Calculated properties

Compound & Symmetry & Case & Theory & Result \\
\hline
orthorhombic Cs$_{2}$GeP$_{2}$O$_{7}$ & #32 & gap: G0W0 & the Bethe-Salpeter equation (on r2SCAN's bands, from G0W0's gap) & theoretical excitation energy of the lowest bright exciton (using the G0W0 quasiparticle gap) 5.86 eV \\
hexagonal LuHSe & #194 & - & r2SCAN & magnetic moment per atom 0.0 Bohr magnetons per atom \\